Calculated properties

| Crystal | Case | Method | Remark | Result |
|---|---|---|---|---|
| amorphous InGaZnO₄ network | reaction In-O + H2 → In-H + H-O of one molecule with one In-O bond, site: one bond selected for low TS energy, length: 2.2 Å, attacked In neighbours: 5 O, leaving O neighbours: 2 Zn + 2 In, angles to the bond at O: 103°, 104°, 105° | PBE0-D3(BJ) on r2SCAN+rVV10 geometries | barely checked against measurements; a learned potential made the glass; other bonds change too; probably about 0.2 eV too low, to judge by coupled cluster on molecules; the search is unsure in glasses with a metal; reducing the cations instead may be far more favourable; next to no barrier is left with zero-point energy | activation barrier ΔE‡ referenced to the molecule's most stable precursor state at the bond 0.08 eV |
| Al substituting for Si at the Σ3 (112)[1-10] symmetric tilt grain boundary in fluorite CoSi2 | 0.96 solute atoms per nm² | DFT (r2SCAN) | - | nearest-neighbor Al-Co distance (shortest) 2.34 Å; nearest-neighbor Al-Si distance (shortest) 2.49 Å; Bader charge of the Al solute 2.19 e; Δδn (normal expansion, relative to clean GB) 0.01 Å |
| monoclinic HfO₂(001) after fluorination, with 7.6 F atoms/nm² in bridge sites | surface O atom (bonded to O and 3 Hf; 2.8 Å below the adsorbate-free surface's top heavy atom) beside reacted F2 (split into 2 × F (on Hf)), adsorbate coverage of 0.95 per nm² | r2SCAN ΔSCF on r2SCAN+rVV10 geometries | its lab check passed, but had no case like this; one of several forms of this termination; the surface is metastable, as it has a lower form; other products may be lower | initial-state part of BE(O 1s) − BE(substrate O 1s) 2.81 eV |
| gaseous NiI(NH2) | name: amidoiodonickel | binary-encounter-Bethe (BEB) theory on G0W0 levels//ωB97X-D3(BJ) | not checked against measurements | total electron-impact ionization cross section at 10 eV 0.256 Å²; total electron-impact ionization cross section at 12 eV 1.35 Å²; total electron-impact ionization cross section at 15 eV 3.17 Å²; total electron-impact ionization cross section at 20 eV 5.68 Å²; total electron-impact ionization cross section at 30 eV 8.90 Å²; total electron-impact ionization cross section at 50 eV 11.2 Å² |